| formula | case | functional | remark | result |
|---|---|---|---|---|
| Br-for-H exchanged 4H-SiC(000-1) (9.2 per nm²) starting from one H on every top C | periodic surface cell, 0.98 nm² in area | r2SCAN+rVV10 | a rebuilt layer, which a real surface needn't reach; on the hexagonally stacked one of this polytype's two terraces; this method missed its lab check on level shifts | valence band maximum of the slab's upper half relative to vacuum -5.15 eV; local LUMO energy in the slab's upper half (vacuum level as zero) -3.57 eV |
| initially bare Si(111)-(2×2) adatom–rest-atom surface after adsorption of 7.8 HBr per nm² | periodic surface cell, 1.53 nm² in area | r2SCAN+rVV10 | a rebuilt layer, which a real surface needn't reach; this method missed its lab check on level shifts | valence band maximum of the slab's upper half relative to vacuum -5.75 eV; local LUMO energy in the slab's upper half (vacuum level as zero) -4.39 eV |
| β-Si3N4(10-10) with 4.5 NH2 and 4.5 NH per nm², after replacing 1.5 NH2 per nm² by F | 1.32 nm² cell | r2SCAN+rVV10 | - | valence band maximum of the slab's upper half relative to vacuum -5.11 eV; local LUMO energy in the slab's upper half (vacuum level as zero) -0.74 eV |
| bare rutile SnO<sub>2</sub>(110) after adsorption of 14.0 H per nm² | periodic surface cell, 1.29 nm² in area | r2SCAN+rVV10 | a rebuilt layer, which a real surface needn't reach; electrons probably enter the slab's conduction band, so it's sensitive to the cell and method; sensitive to the slab's thickness | valence band maximum of the slab's upper half relative to vacuum -4.59 eV; local LUMO energy in the slab's upper half (vacuum level as zero) -3.14 eV |
| OH-terminated MgO(111) (initial bridging hydroxyl density 13.1 nm⁻²) with 9.8 OH/nm² exchanged for F | periodic surface cell, 0.92 nm² in area | r2SCAN+rVV10 | - | valence band maximum of the slab's upper half relative to vacuum -6.82 eV |
| HCl-dosed-and-adsorbed Ge(100)(2×1)-H (one H atop each dimer atom, 1.6 HCl taken up per nm²) | periodic surface cell, 1.28 nm² in area | HSE06//r2SCAN+rVV10 | a rebuilt layer, which a real surface needn't reach; r2SCAN+rVV10 missed its lab check on level shifts | valence band maximum of the slab's upper half relative to vacuum -5.67 eV; local LUMO energy in the slab's upper half (vacuum level as zero) -3.76 eV |
| rearranged OH-terminated amorphous Ta<sub>2</sub>O<sub>5</sub> after adsorption of 3.1 HCl/nm² | periodic surface cell, 1.27 nm² in area | r2SCAN+rVV10 | one patch of a glass that a learned potential made; the starting surface has a lower form | valence band maximum of the slab's upper half relative to vacuum -7.64 eV; local LUMO energy in the slab's upper half (vacuum level as zero) -4.23 eV |